{"compound": "gas-phase dissociative electron attachment e⁻ + tBuSH → tBu + SH⁻", "system": "parent molecule: tert-butanethiol", "method": "B2GP-PLYP-D3(BJ)//ωB97X-D3(BJ)", "remark": "not checked against measurements", "minimum energy thermochemically required for the reaction at 0 K [eV]": 0.78}
{"compound": "hydroxylated MgO(111), with 13.1 bridging OH per nm²", "system": "band of the antisymmetric C-H stretch of CH3 bonded to Si (6 modes per cell) at the reacting site after the step O-H* + SiMe3(NMe2) → O-SiMe3* + HNMe2, 0.9 nm² cell", "method": "rev-vdW-DF2", "remark": "the product may have lower forms", "⟨d⟩ of the stretching bonds [Å]": 1.104}
{"compound": "Co_i (intralayer) in free-standing monolayer 2H-WSe2", "method": "DFT-HSE06", "remark": "the same atoms are lower as another defect; such sites, shapes and spins missed their lab check", "Co–Se bond length to the nearest neighbor (q = -1) [Å]": 2.27, "net Bader charge of Co in the -1 charge state [e]": -0.14}
{"compound": "ordered Hf0.5Zr0.5O2", "space_group": "Pc", "system": "Al atom occupying a Hf lattice site, polar orthorhombic phase, Hf and Zr in alternate (001) planes, charge 0, spin 1/2, about C1 symmetry, nucleus: Al with 6 O at 1.90 to 2.00 Å, part of the defect, 1.97 Å from the atom with the most spin", "method": "PBEsol on HSE06 geometries", "remark": "a lower, rearranged state exists", "quadrupole coupling constant CQ(²⁷Al) [MHz]": 3.15, "net unpaired spin inside the atomic Voronoi polyhedron [electrons]": -0.007}
{"compound": "isolated system of one neutral silicon atom and one neutral zirconium atom", "system": "most stable electronic state found, plus sign indicates excess positive charge on the Zr side", "method": "scalar-relativistic r2SCAN", "dipole moment with the atoms 1.8 Å apart [D]": 2.14, "dipole moment with the atoms 2 Å apart [D]": 3.12, "dipole moment with the atoms 2.2 Å apart [D]": 3.23}
{"compound": "β-Ga2O3", "space_group": "C2/m", "system": "interstitial Mo atom", "method": "DFT-r2SCAN", "nearest-neighbor Mo-O distance (charge state +6) [Å]": 1.75, "nearest-neighbor Mo-O distance (charge state +5) [Å]": 1.93, "nearest-neighbor Mo-O distance (charge state +4) [Å]": 1.98, "nearest-neighbor Mo-O distance (charge state +3) [Å]": 2.00, "nearest-neighbor Mo-O distance (charge state +2) [Å]": 2.01}
{"compound": "amorphous hydrogenated silicon with 10 at.% hydrogen content (simulated as H12Si108)", "system": "reaction Si-Si + H2 → Si-H + H-Si of one molecule with one Si-Si bond, for one 2.33 Å bond taken as typical, between an attacked Si with 4 Si nearest neighbours and a leaving Si with 4, at 89°, 111° and 134° to the bond", "method": "r2SCAN+rVV10", "remark": "this method missed its lab check on reaction energies; a learned potential made the glass; some cells of the glass have a lower form", "ΔG_rxn (25 °C, each gas at 1 bar) [eV]": 1.38, "ΔG_rxn (400 °C, each gas at 1 bar) [eV]": 1.86, "ΔG_rxn (900 °C, each gas at 1 bar) [eV]": 2.49}
{"compound": "gas-phase dissociative electron attachment e⁻ + EtNH2 → CH3CHNH2⁻ + H", "system": "parent molecule: ethylamine", "method": "CCSD(T)//ωB97X-D3(BJ)", "remark": "not checked against measurements", "minimum energy thermochemically required for the reaction at 0 K [eV]": 4.31}